We ran DFT-r2SCAN on tetragonal ZrAl3 [I4/mmm, #139] (D0₂₃ type, shear strain on (001) along [110], other five stress components kept at zero) and found that its small-strain shear modulus is 93 GPa.